Q: What does r²SCAN-D4//ωB97X-D3(BJ) give for the protolytic elimination of HF from AlF3 + H2O2 to form Al(OOH)F2 in the gas phase (remark: the same calculation in ωB97M-V missed its lab check on activation energies; the saddle lies below the separated products)?
A: The singlet TS enthalpy relative to isolated reactants (T = 298 K) is -10.5 kJ/mol.

Q: What does PBE0-D3(BJ)//ωB97X-D3(BJ) give for the gas-phase oxidative addition Mo(CH2CHCH2)Cp(CO) + CH3CH2I → Mo(CH2CHCH2)(C2H5)CpI(CO) (remark: the same calculation in ωB97M-V missed its lab check on activation energies; backside and radical paths weren't searched)?
A: The singlet TS enthalpy relative to isolated reactants (T = 298 K) is 47.9 kJ/mol.

Task: estimate the r²SCAN-D4//ωB97X-D3(BJ) result for the protolytic elimination of HBr from TiBr4 + HI to form TiBr3I in the gas phase (remark: the same calculation in ωB97M-V missed its lab check on activation energies).
Answer: singlet TS enthalpy relative to isolated reactants (T = 298 K) 50.2 kJ/mol

Q: What does CCSD(T)//ωB97X-D3(BJ) give for the gas-phase oxidative addition Pt(CH3)2(CO) + NH3 → PtH(CH3)2(NH2)(CO) (remark: the same calculation in ωB97M-V missed its lab check on activation energies; its basis overbinds saddles with such heavy atoms, so the barrier is probably too low)?
A: The singlet TS enthalpy relative to isolated reactants (T = 298 K) is 83.3 kJ/mol.

Q: What does CCSD(T)//PBE0-D3(BJ) give for the gas-phase reaction TaF4(NEtMe) → TaF4(NHMe) + C2H4 (remark: not checked against measurements)?
A: The one-step activation enthalpy at 298 K is 292.6 kJ/mol.

Q: What does ωB97M(2)//PBE0-D3(BJ) give for the gas-phase reaction ZnEtCl → ZnHCl + C2H4 (remark: not checked against measurements)?
A: The one-step activation enthalpy at 298 K is 219.6 kJ/mol.

Task: estimate the r²SCAN-D4//ωB97X-D3(BJ) result for the gas-phase reaction MoO2Br2 + Si(NH2)(OSiH3)3 → MoO2(NHSi(OSiH3)3)Br + HBr (second reactant: a molecular model of an amino group on oxide; surface modeled: silicon oxynitride) (remark: not checked against measurements; another of the model's groups binds in the highest saddle, which may lie too low).
Answer: singlet TS enthalpy relative to isolated reactants (T = 298 K) 37.7 kJ/mol

Task: estimate the ωB97M-V//ωB97X-D3(BJ) result for the gas-phase abstraction Cu(iPr-amd) + CH3 → Cu(CH3CH(CH3)NC(CH2)NCH(CH3)CH3) + CH4 (iPr-amd: N,N'-diisopropylacetamidinate) (remark: this method missed its lab check on activation energies).
Answer: activation enthalpy ΔH‡ at 298 K for the doublet pathway from isolated reactants 41.3 kJ/mol